Task: estimate the rVV10 result for VPt3S3Se5 (P3m1, No. 156).
Answer: C13 30.76 GPa, C33 39.19 GPa, C44 21.25 GPa, largest atomic spin magnetic moment 1.363 μ_B and Poisson's ratio from the Hill-averaged bulk and shear moduli 0.277

Q: What does LDA give for RbKBrI (P4/mmm)?
A: The C13 is 3.54 GPa, the C33 is 40.57 GPa, the C44 is 3.64 GPa, the Poisson's ratio from the Hill-averaged bulk and shear moduli is 0.296, the longitudinal wave speed c_L in a polycrystal is 2.775 km/s and the transverse acoustic velocity v_T in polycrystalline form is 1.494 km/s.

Q: What does r²SCAN give for Ga4AlPN6 (R3, No. 146)?
A: The C13 is 89.71 GPa, the C33 is 399.4 GPa, the C44 is 15.59 GPa and the Poisson's ratio from the Hill-averaged bulk and shear moduli is 0.375.

Task: estimate the HSE result for NbNi2 (I4/mmm, No. 139).
Answer: C13 139.6 GPa, C33 409.1 GPa, C44 75.66 GPa and Poisson's ratio from the Hill-averaged bulk and shear moduli 0.330

Q: What does PBEsol+D3 give for In2SeS (R3m, No. 160)?
A: The C13 is 19.84 GPa, the C33 is 47.98 GPa, the C44 is 13.34 GPa and the Poisson's ratio from the Hill-averaged bulk and shear moduli is 0.287.

Q: What does r²SCAN give for SrSi4O9 (P-6c2, No. 188)?
A: The C13 is 99.30 GPa, the C33 is 328.9 GPa, the C44 is 69.99 GPa, the Poisson's ratio from the Hill-averaged bulk and shear moduli is 0.272, the longitudinal wave speed c_L in a polycrystal is 8.574 km/s and the transverse acoustic velocity v_T in polycrystalline form is 4.797 km/s.

Task: estimate the r²SCAN+rVV10 result for Sn2TiS6 (P-31m, No. 162).
Answer: C13 11.69 GPa, C33 30.63 GPa, C44 9.16 GPa and Poisson's ratio from the Hill-averaged bulk and shear moduli 0.253

Task: estimate the vdW-DF result for LaHI2 (P6_3/mmc, No. 194).
Answer: C13 4.84 GPa, C33 17.40 GPa, C44 4.01 GPa and Poisson's ratio from the Hill-averaged bulk and shear moduli 0.254

Q: What does GGA-PBEsol give for V2NbCo3 (P4/mmm)?
A: The C13 is 210.3 GPa, the C33 is 310.4 GPa, the C44 is 101.1 GPa, the largest atomic spin magnetic moment is 1.185 μ_B, the Poisson's ratio from the Hill-averaged bulk and shear moduli is 0.357 and the longitudinal wave speed c_L in a polycrystal is 6.172 km/s.

Task: estimate the GGA-PBEsol result for TiCo3Al2 (P4/mmm).
Answer: C13 136.9 GPa, C33 304.3 GPa, C44 113.7 GPa, largest atomic spin magnetic moment 0.368 μ_B, MAE (positive for easy axis) 0.000 meV/atom and K_u 0.001 MJ/m³

Task: estimate the LDA result for Mn3CdGe2 (P6/mmm).
Answer: C13 84.42 GPa, C33 259.0 GPa, C44 82.64 GPa, largest atomic spin magnetic moment 1.834 μ_B, MAE (positive for easy axis) -0.068 meV/atom and K_u -0.732 MJ/m³

Q: What does GGA-PBEsol give for RbMg4PAs2 (P4/mmm, No. 123)?
A: The C13 is 9.38 GPa, the C33 is 42.10 GPa, the C44 is 7.35 GPa, the Poisson's ratio from the Hill-averaged bulk and shear moduli is 0.254, the longitudinal wave speed c_L in a polycrystal is 4.154 km/s and the transverse acoustic velocity v_T in polycrystalline form is 2.387 km/s.

Q: What does GGA-PBEsol give for Sc2FeCo3 (R-3m, No. 166)?
A: The C13 is 60.95 GPa, the C33 is 211.4 GPa, the C44 is 53.31 GPa, the largest atomic spin magnetic moment is 1.948 μ_B, the Poisson's ratio from the Hill-averaged bulk and shear moduli is 0.272 and the longitudinal wave speed c_L in a polycrystal is 5.344 km/s.

Q: What does GGA-PBEsol give for RbLiHgTe2 (I-4m2, No. 119)?
A: The C13 is 12.36 GPa, the C33 is 32.67 GPa, the C44 is 7.50 GPa, the Poisson's ratio from the Hill-averaged bulk and shear moduli is 0.290, the longitudinal wave speed c_L in a polycrystal is 2.441 km/s and the transverse acoustic velocity v_T in polycrystalline form is 1.327 km/s.

Q: What does GGA-PBEsol give for Sr5PbS6 (P-31m)?
A: The C13 is 28.73 GPa, the C33 is 114.1 GPa, the C44 is 32.98 GPa, the Poisson's ratio from the Hill-averaged bulk and shear moduli is 0.262, the longitudinal wave speed c_L in a polycrystal is 4.629 km/s and the transverse acoustic velocity v_T in polycrystalline form is 2.630 km/s.

Q: What does r²SCAN+D3(BJ) give for YOBr (R-3m, No. 166) (using the YOCl cell parameters)?
A: The C13 is 49.76 GPa, the C33 is 121.9 GPa, the C44 is 32.60 GPa and the Poisson's ratio from the Hill-averaged bulk and shear moduli is 0.299.

Task: estimate the r²SCAN result for ScSeF (P6_3mc, No. 186).
Answer: C13 55.53 GPa, C33 140.9 GPa, C44 35.86 GPa, Poisson's ratio from the Hill-averaged bulk and shear moduli 0.302, longitudinal wave speed c_L in a polycrystal 5.533 km/s and transverse acoustic velocity v_T in polycrystalline form 2.947 km/s

Task: estimate the LDA result for Co4Pt5In (P4/mmm, No. 123).
Answer: C13 198.0 GPa, C33 324.1 GPa, C44 94.63 GPa, largest atomic spin magnetic moment 1.796 μ_B, orbital magnetic moment μ_L of the most magnetic species 0.082 μ_B and Poisson's ratio from the Hill-averaged bulk and shear moduli 0.331

Task: estimate the HSE result for kesterite-type Cu2ZnSiS4 (using the Cu2ZnGeS4 cell parameters).
Answer: C13 52.50 GPa, C33 101.2 GPa, C44 48.38 GPa, Poisson's ratio from the Hill-averaged bulk and shear moduli 0.273, longitudinal wave speed c_L in a polycrystal 5.467 km/s and transverse acoustic velocity v_T in polycrystalline form 3.056 km/s

Q: What does r²SCAN give for GdPdGe (P-62m, No. 189)?
A: The C13 is 84.94 GPa, the C33 is 162.9 GPa, the C44 is 54.94 GPa, the largest atomic spin magnetic moment is 7.100 μ_B, the Poisson's ratio from the Hill-averaged bulk and shear moduli is 0.306 and the longitudinal wave speed c_L in a polycrystal is 4.273 km/s.

Q: What does rev-vdW-DF2 give for 1T-TaS2?
A: The C13 is 13.05 GPa, the C33 is 52.63 GPa, the C44 is 18.34 GPa and the Poisson's ratio from the Hill-averaged bulk and shear moduli is 0.202.

Q: What does AM05 give for tetragonal SnTiO3?
A: The C13 is 54.54 GPa, the C33 is 50.22 GPa, the C44 is 30.02 GPa, the Poisson's ratio from the Hill-averaged bulk and shear moduli is 0.269, the longitudinal wave speed c_L in a polycrystal is 4.732 km/s and the transverse acoustic velocity v_T in polycrystalline form is 2.660 km/s.

Task: estimate the r²SCAN result for MnSiN2 (P63/mmc) (remark: not the ground state).
Answer: C13 137.8 GPa, C33 752.6 GPa, C44 159.4 GPa, largest atomic spin magnetic moment 2.731 μ_B, Poisson's ratio from the Hill-averaged bulk and shear moduli 0.217 and longitudinal wave speed c_L in a polycrystal 9.598 km/s

Task: estimate the r²SCAN result for CuGa3As2Se2 (P-4m2, No. 115).
Answer: C13 53.39 GPa, C33 103.8 GPa, C44 49.23 GPa, Poisson's ratio from the Hill-averaged bulk and shear moduli 0.270, longitudinal wave speed c_L in a polycrystal 4.756 km/s and transverse acoustic velocity v_T in polycrystalline form 2.671 km/s